{"compound": "GeZrO4", "space_group": "No. 65", "system": "+2% uniaxial strain along [010], other dimensions held", "method": "WC", "calculated smallest direct gap [eV]": 1.144}
{"compound": "Mg2YTaO6", "space_group": "No. 123", "method": "PBEsol", "remark": "doubtful", "direction-averaged hole mass m_h (harmonic mean) [m_0]": 1.916}